Calculations on Sr substituting for Ru in RuSn2 (I4/mcm) (1 in 8) with GGA-PBEsol yield a substitutional energy of 1.0 eV. Calculations on Pt substituting for Au (5-fold site) in LaAu3In4 (P4/mmm) (1 in 12) with GGA-PBEsol yield a substitutional energy of -0.4 eV. Calculations on Na2LiBa3SbBi2 (Amm2, no. 38) with r²SCAN yield an atomic volume of 36 Å³ per atom. Calculations on the (010) facet of double perovskite La2NiPtO6 (slab thickness = 5.7 Å) with HSE12s yield an electron affinity (EA) of 5.0 eV. With GAM, we obtain for CoPt3Ni3 (R3m, no. 160) a near-Fermi-level density of states (DOS, window half-width ≈ 0.2 eV) of 1.388 states/eV per atom, a near-EF spin polarization of -73.27 % and a max. atomic spin moment ms of 2.017 μ_B. With GGA-PBEsol, we obtain for Hf2Zr3C2N3 (I4/mmm, no. 139) a B0 of 263 GPa. Calculations on the (111) facet of ZrCd3 (Pm-3m, no. 221) (slab thickness = 12.5 Å) with HSE03 yield a computed band-gap energy of 0.0 eV. With DFT-LDA, we obtain for Mo substituting for Ta in TaTi3Si2Ge2 (Pmm2) (1 in 4) a near-Fermi-level density of states (DOS, window half-width ≈ 0.4 eV) of 0.608 states/eV per atom. With r²SCAN, we obtain for a neutral In vacancy (site 2 of 4) in In4N3P (P3m1, no. 156) (32 atoms/cell) a maximum host-atom displacement of 0.292 angstrom. Calculations on Sc replacing Hf in HfTiP (P31m, no. 157) (substitution level 1/9) with r2SCAN+rVV10 yield a near-Fermi-level density of states (DOS, window half-width ≈ 0.4 eV) of 0.730 states/eV per atom. Calculations on P substituting for S (site 3 of 5) in NbW3S5Te3 (P3m1) (1 in 15) with r2SCAN+D3(BJ) (remark: doubtful) yield a near-Fermi-level density of states (DOS, window half-width ≈ 0.4 eV) of 0.370 states/eV per atom. Calculations on SrPdAuSn2 (P4/nmm, no. 129) with r²SCAN yield a near-Fermi-level density of states (DOS, window half-width ≈ 0.2 eV) of 0.398 states/eV per atom. With r²SCAN, we obtain for ordered Si0.75Ge0.25O2 (P-4, no. 81) a computed band-gap energy of 5.9 eV. With rev-vdW-DF2, we obtain for the (010) facet of RuPSe (P21/c, no. 14) (slab thickness = 5.9 Å) an electron affinity (EA) of 4.9 eV. With PET-OMat-S (machine-learned potential), we obtain for Fe replacing Pd in Pt2Pd4B (Fddd, no. 70) (substitution level 1/16) a substitutional energy of 0.2 eV. With SevenNet-0 (machine-learned potential), we obtain for HfIrCoIn (Imm2, no. 44) an atomic volume of 16 Å³ per atom.